Calculated properties

Within LAK with a full core hole on r²SCAN geometries, an O atom (neighbours In at 2.09 Å (which has 5 O), In at 2.12 Å (5 O), In at 2.12 Å (5 O); 2.35 Å from the defect) at an O vacancy (charge 0; the missing O was bonded to 3 In and 1 Ga; nearest metals In at 1.7 Å, Ga at 1.7 Å, In at 2.6 Å, In at 2.8 Å and In at 3.5 Å) in a-In–Ga–Zn–O with cation ratio In:Ga:Zn = 3:1:1 (spectrum broadened by 1 eV, photon energies calibrated using the experimental ZnO peak) (remark: such values missed their lab check; a learned potential made the glass) is found to have a leading-edge position of the O K-edge XAS at σ_abs = 0.25 Mb of 530.96 eV, an O K-edge XAS centroid (528–548 eV) of 538.40 eV, an energy position of peak 1 of 4 in the O K-edge X-ray absorption near-edge structure of 532.3 eV, an O K-edge absorption peak energy (2nd of 4 peaks) of 537.0 eV, an O K-edge photoabsorption peak location (no. 3 of 4) of 540.0 eV and a position of the 4th of 4 absorption peaks at the O K edge of 542.2 eV.